Simulation summary

ZrN (Fm-3m), under equibiaxial tensile strain in the (111) plane, relaxed along the normal by r2SCAN meta-GGA (remark: past the first instability in r2SCAN) => strain normal to the plane (at 12% biaxial strain) -8.1 %, strain normal to the plane (at 14% biaxial strain) -9.5 %, strain normal to the plane (at 16% biaxial strain) -11.4 %, strain normal to the plane (at 17.2% biaxial strain) -13.0 %, strain normal to the plane (at 18% biaxial strain) -14.0 %, strain normal to the plane (at 19% biaxial strain) -16.4 %
a-C:H with 36 at.% H (modeled as C96H54), reaction C-C + HBr → C-Br + H-C of one molecule with one C-C bond, at one 1.58 Å bond picked as typical, with the attacked C bonded to 2 H and 2 C, and the leaving C to 1 H and 3 C at angles of 101°, 106° and 113° to the bond, before the molecule comes by r2SCAN+rVV10 (remark: the glass is a bond-switching model) => Bader charge of the attacked C 0.02 e, Bader charge of the leaving C 0.05 e
monoclinic HfO2 (P2_1/c), defect pair of Sn at the Hf position and Ta at the Hf position, net magnetization 0 μB (q = +1), 1 μB (q = 0), metastable geometry for q = 0 by DD-r2SCAN (remark: one charge is never the lowest (negative U); such values missed their lab check) => relaxation energy (charge +1, from the geometry of charge 0) 0.95 eV, Huang Rhys factor (charge +1, from the geometry of charge 0) 19, effective phonon energy (charge +1, along the +1/0 configuration coordinate) 43 meV, relaxation energy (charge 0, from the geometry of charge +1) 0.91 eV, Huang Rhys factor (charge 0, from the geometry of charge +1) 18, effective phonon energy (charge 0, along the +1/0 configuration coordinate) 42 meV
Mg at the Σ19 (116)[1-10] symmetric tilt grain boundary in bcc Mo, 1.63 solute atoms per nm² by RPBE (remark: the same calculation in r2SCAN missed its lab check) => segregation energy from its most stable site in bulk Mo (negative if bound) (most stable site) -0.94 eV